Computed values

α-CsHF2 [I4/mcm, #140] by r²SCAN → mass-specific isochoric heat capacity at 298 K 0.414 kJ/(kg K)
KTbGeS4 [P2_1, #4] by r2SCAN+rVV10 → mass-specific isochoric heat capacity at 298 K 0.399 kJ/(kg K)